Computed values

## Ca2Rh6GaSnGe2 (space group P-6m2)
SevenNet-0 (machine-learned potential) results
remark: doubtful: the cell and its end members may not have kept one structure
energy of mixing from CaRh3GaGe and CaRh3SnGe in the P-6m2 structure: -3.549 meV/atom